The Hf(Zr)–N(O) pair in monoclinic zirconium(IV) oxide [No. 14] (charge 0, spin 1/2, on the O site with 3 Zr at a mean 2.09 Å, about C1 symmetry, nucleus: Hf with 6 O at 2.04 to 2.24 Å and 1 N at 2.11 Å, part of the defect, 2.11 Å from the atom with the most spin) was studied in HSE06 (remark: this charge is never the stable one; the isotropic part lacks core polarization), where its principal ¹⁷⁷Hf hyperfine value (smallest in size) equals -22.2 MHz, its principal ¹⁷⁷Hf hyperfine value (middle in size) equals -23.7 MHz and its principal ¹⁷⁷Hf hyperfine value (largest in size) equals -25.5 MHz.
Within r2SCAN+rVV10, a single Mg adatom at a square-microfacet (A-type) step on the Ru(0001) surface (remark: this method missed its lab check on barriers; the slab's magnetism may be an artefact) is found to have a hopping barrier along the step's foot of 0.295 eV and a Ehrlich-Schwoebel barrier by a hop (descent saddle less terrace saddle) of 0.509 eV.
The reaction O-H* + Ta(OEt)5 → O-Ta(OEt)4* + EtOH (first ligand exchange) on α-cristobalite SiO₂(101) surface with 4.9 single silanol groups/nm² (simulation box cross-sectional area: 1.63 nm2) was studied in HSE06-D3(BJ)//r2SCAN+rVV10 (remark: r2SCAN+rVV10 missed its lab check on barriers), where its activation barrier (from the adsorbed state) equals 0.02 eV, its transition-state energy (relative to the separated reactants) equals -1.62 eV and its reverse barrier (from the adsorbed products) equals 0.47 eV.
The Al(Ti)–Y(Ti) pair in anatase (titanium(IV) oxide) (charge -1, spin 1/2, about Cs symmetry, nucleus: O with 3 Ti at 1.92 to 2.00 Å, 2.69 Å from the atom with the most spin, mean of 2 alike) was studied in r2SCAN on HSE06 geometries (remark: this charge is never the stable one; in a test radical the isotropic part was over 25% off the all-electron value), where its isotropic ¹⁷O hyperfine coupling a equals -10.9 MHz and its axial ¹⁷O hyperfine coupling b (A∥ = a + 2b) equals -7.24 MHz.
Within r2SCAN, cleavage on the (11-20) plane of TaN [P-62m] (ε-phase structure, cut between atomic planes 1.58 Å apart, with N outermost on one side and Ta on the other) (remark: r2SCAN probably overstates the clean faces' magnetism) is found to have a largest atomic magnetic moment (at a rigid opening of 1.05 Å) of 0.15 μB, a largest atomic magnetic moment (at a rigid opening of 1.4 Å) of 0.37 μB, a largest atomic magnetic moment (at a rigid opening of 1.9 Å) of 0.52 μB, a largest atomic magnetic moment (at a rigid opening of 2.6 Å) of 0.50 μB, a largest atomic magnetic moment (at a rigid opening of 3.6 Å) of 0.49 μB and a largest atomic magnetic moment (rigidly separated, far apart) of 0.45 μB.
Within rev-vdW-DF2, an ordered monolayer of the phosphonic acid C4H11O3P (R-PO(OH)2 → RPO3H* + H*, R = butyl, H* on a surface anion) on bare (010) facet of the β polymorph of Ga₂O₃ (molecules packed at 1.46 per nm², 1 to a cell) (remark: this kind of calculation missed its lab check; such changes were mostly too negative; protons moved, so the layer isn't quite the equation's product) is found to have a change in work function on coating (the step in the vacuum level, with no band bending) of -0.48 eV.
Within HSE06 ΔSCF on r2SCAN geometries, F on C's site next to Si on C's site in 4H-SiC [P63mc] (4H polytype, charge +1, on the C site with 4 Si at 1.89 Å, atom: C with 4 Si at 1.86 to 1.92 Å, 3.2 Å from the defect) (remark: such values missed their lab check) is found to have a core-level C 1s binding-energy shift (relative to the same site in the perfect crystal) of 0.87 eV and a core-level C 1s binding-energy shift (relative to the mean over C's sites in the perfect crystal) of 0.85 eV.
Within one-shot HSE06 on r2SCAN+rVV10 orbitals and geometries, a freestanding ZrO₂ membrane with (001) faces and 6 cation layers, derived from the monoclinic P21/c polymorph (2×1 cell, bare, 1 Si_Zr per 54 Å² cell, dopants in the second cation layer) (remark: not checked against measurements; the k-mesh can miss a band edge) is found to have an ionisation energy (face near the dopants) of 8.61 eV, an ionisation energy (far face) of 8.86 eV, an electron affinity (face near the dopants) of 3.26 eV, an electron affinity (far face) of 3.51 eV and a theoretical band gap (counting any surface states) of 5.3 eV.
Within RPBE + transition-state theory with a kT/h prefactor, an O-vacancy defect near the SiO₂/Si₀.₂₅Ge₀.₇₅(001) interface, Si₀.₂₅Ge₀.₇₅ strain-free (1.4 Å into the amorphous SiO2 from interface 1, total charge 0, reaction: Si-Si + H2 → Si-H + H-Si) (remark: one path at one site in one model; the products have a lower arrangement; not checked against measurements) is found to have a log10 of the zero-point-corrected reverse rate per second (at 125 °C) of -7.8 and a log10 of the zero-point-corrected reverse rate per second (at 400 °C) of 0.9.
Within r2SCAN+rVV10//rev-vdW-DF2, the reaction AlH3(N(CH3)3)* → AlH2(N(CH3)3)* + H* on Al/Sc-terminated Al3Sc(111) precovered with 3.4 N(CH3)2 per nm² (slab area 1.16 × 10⁻¹⁴ cm² per cell) (remark: the same calculation in rev-vdW-DF2 missed its lab check on clean surfaces' barriers; the layer rearranges into a higher form than its reference, and a lower one may exist) is found to have an energy of the transition state relative to the gas-phase reactant of -0.51 eV.
Within transition-state theory on HSE06-D3(BJ)//r2SCAN+rVV10, the reaction O-H* + O-Zr(C5H5)(NMe2)2* → (O)2Zr(C5H5)(NMe2)* + HNMe2 (later ligand exchange; following O-H* + ZrCp(NMe2)3 → O-Zr(C5H5)(NMe2)2* + HNMe2; the grafted Zr is bonded to one O and one OH of the surface) on hydroxylated h-La₂O₃(0001) with 10.0 OH/nm² (slab model with a 1.20 nm² lateral cell) (remark: r2SCAN+rVV10 missed its lab check on barriers; may be largely strain; other bonds change too; the products lie above the transition state) is found to have a log10 of the rate constant of crossing the barrier in s⁻¹ (from the start of the path, 100 °C) of 10.3, a log10 of the rate constant of crossing the barrier in s⁻¹ (from the start of the path, 200 °C) of 10.8, a log10 of the rate constant of crossing the barrier in s⁻¹ (from the start of the path, 300 °C) of 11.2 and a log10 of the rate constant of crossing the barrier in s⁻¹ (from the start of the path, 400 °C) of 11.5.
The N(O)–N(O) pair in monoclinic hafnium(IV) oxide [No. 14] (4-fold Hf-coordinated O site (mean distance 2.20 Å) and 4-fold Hf-coordinated O site (mean distance 2.20 Å), total magnetic moment 1 μB for q = -1 and 0 μB for q = -2, metastable configuration for q = -2) was studied in HSE06 (remark: one charge is never the lowest (negative U); the pair isn't bound at some charges; such barriers missed their lab check, and real ones can be far lower), where its classical capture barrier from the configuration-coordinate curves (electron capture at charge -1) equals 1.24 eV and its Marcus capture barrier (electron capture at charge -1) equals 1.60 eV.
Li migration by the vacancy mechanism in RhAl [Pm-3m] (on Al's site, paired with a vacancy of Al) was studied in PBEsol on r2SCAN geometries (remark: the same calculation in r2SCAN missed its lab check; may not be converged with the cell's size), where its activation energy of diffusion at a fixed vacancy concentration equals 2.41 eV.
Ga on Mg's site next to Li on Mg's site in MgO [Fm-3m] (charge +1, spin 1/2, about Cs symmetry, nucleus: O with 6 Mg at 2.08 to 2.15 Å, 2.92 Å from the atom with the most spin, mean of 2 alike) was studied in r2SCAN on HSE06 geometries (remark: HSE06, which gave the structure, may spread the hole too far), where its quadrupole coupling eQVzz/h of ¹⁷O equals -0.88 MHz and its net spin on the atom (in its Voronoi cell) equals 0.046 electrons.
Within r2SCAN+rVV10, Sn(NMe2)4 adsorbed on Si(111), with one Cl on each top Si atom (undissociated, 0.87 molecules/nm²) is found to have a net Bader charge on the adsorbate of 0.05 e and a vacuum level shift on adsorption of -0.41 eV.
the reaction Al(CH3)2Cl* → Al(CH3)2* + Cl* on Al-terminated γ-TiAl(110) precovered with 6.6 I per nm² (1.37 nm² cell) was studied in harmonic transition-state theory on rev-vdW-DF2 (remark: this method missed its lab check on clean surfaces' barriers; the surface itself rearranges; the layer rearranges into a higher form than its reference, and a lower one may exist; may include a further rebuilding of the surface; any barrier to entering the layer is left out; may be too fast, as any rise to the separated fragments isn't counted), where its log10 of the reaction probability per collision from the gas (300 °C, if the layer doesn't block it) equals -4.5.
Within r2SCAN with a full core hole, an O atom (of a hydroxyl; neighbours Ga at 1.97 Å (which has 4 O), Ga at 1.97 Å (5 O); H at 0.983 Å; 0.98 Å from the defect) at interstitial H (charge +1; as a hydroxyl; nearest metals Ga at 2.4 Å, Ga at 2.4 Å, Ga at 2.7 Å, In at 3.1 Å and Ga at 3.1 Å) in a-InGaZnO (In:Ga:Zn = 1:4:1) (broadening = 1 eV, energy calibrated to expt. ZnO peak) (remark: not checked against measurements; a learned potential made the glass) is found to have a peak cross-section of the O K-edge absorption (1st of 2 peaks) of 1.84 Mb and a peak cross-section of the O K-edge absorption (2nd of 2 peaks) of 0.49 Mb.
A surface Cu atom (bonded to 9 Cu, and to Si of the adsorbate; level with the adsorbate-free surface's top heavy atom; one of 2 alike) beside the adsorbed product of the step SiH3* → SiH2* + H* (earlier: SiH4 dissociates at its bond to H) on Cu(111) (clean surface) (surface coverage 1.14 nm⁻²) was studied in PBEsol ΔSCF on r2SCAN+rVV10 geometries (remark: its lab check passed, but had no case like this; the product may have lower forms), where its core-level Cu 2p3/2 binding energy (from the Fermi level, calibrated to one measured line) equals 933.03 eV and its core-level Cu 2p3/2 binding-energy shift (relative to the substrate's own line) equals 0.22 eV.
The Si(Ge)–V(Ge) pair in diamond-cubic germanium (net magnetization 1 μB (q = -1), 2 μB (q = -2)) was studied in HSE06 (remark: the spin is unsure; the pair isn't bound at some charges; such energies were too low in their lab check), where its vertical emission energy if radiative (electron capture at charge -1) equals 0.31 eV, its vertical photoionization energy (electron release from charge -2) equals 0.46 eV, its vertical emission energy if radiative (hole capture at charge -2) equals 0.34 eV and its vertical photoionization energy (hole release from charge -1) equals 0.48 eV.
Within r2SCAN+rVV10//rev-vdW-DF2, SiH₃SiH₂ adsorbed on Ni-terminated δ-Ni₂Si(100) (axes b < a < c) precovered with 2.9 CH₂CHCH₂ per nm² (slab area 1.05 × 10⁻¹⁴ cm² per cell) (remark: the same calculation in rev-vdW-DF2 missed its lab check on clean surfaces; the layer rearranges into a higher form than its reference, and a lower one may exist; an adsorbate has partly split) is found to have a formation energy (against SiH4(g) and H2(g)) of -1.96 eV.
bond scission in CoH(PF₃)₄* to give CoH(PF₃)₃* and PF₃* on Si-terminated CoSi₂(111) with a pre-existing Cl adlayer of 5.4 atoms per nm² (slab area 1.49 × 10⁻¹⁴ cm² per cell) was studied in harmonic transition-state theory on optB88-vdW//rev-vdW-DF2 (remark: the same calculation in rev-vdW-DF2 missed its lab check on clean surfaces' barriers; the barrier may be too high, as the path starts above the reactants' lowest state; only an estimate, as no saddle converged; may be too fast, as any rise to the separated fragments isn't counted), where its log10 of the forward rate constant in s⁻¹ (200 °C) equals -7.0, its log10 of the forward rate constant in s⁻¹ (300 °C) equals -3.5, its log10 of the forward rate constant in s⁻¹ (400 °C) equals -1.0 and its log10 of the reaction probability per collision from the gas (300 °C, if the layer doesn't block it) equals -12.7.
An O atom (bonded to 1 In and 3 Zn at 1.97 to 2.10 Å) in non-crystalline In-Zn oxide of metal composition In:Zn = 1:2 (defect-free, melt-quenched sample 5) was studied in LAK on r2SCAN geometries (remark: such values missed their lab check; a learned potential made the glass), where its quadrupole coupling C_Q of ¹⁷O equals -1.43 MHz.
Within PBEsol + non-self-consistent spin-orbit coupling on rescaled r2SCAN geometries, a freestanding NW (wire axis ∥ [100], D = 0.93 nm) of ditungsten nitride [No. 141] (24 atoms per unit cell, composition W₁₆N₈) is found to have a density of states at the Fermi level of 0.446 states/(eV atom).
Within HSE06 on r2SCAN geometries, a Zn atom (bonded to 4 O; 3.30 Å from the defect) at interstitial H (charge -1; as H on metal; nearest metals Ga at 1.6 Å, In at 2.6 Å, Ga at 2.7 Å, Zn at 2.7 Å and Ga at 2.8 Å) in a-InGaZnO (In:Ga:Zn = 2:1:1) (remark: such values missed their lab check; a learned potential made the glass; usually not the lowest form at this charge) is found to have a quadrupole coupling C_Q of ⁶⁷Zn of 14.9 MHz.